Computed values

- CeTh7O16 in Fm-3m, (111) surface: r²SCAN (remark: on the first side of (111), with the saddle 0.61 eV below the gas) activation energy for H₂O dissociation from the gas phase (this run's DFT functional) 0.00 eV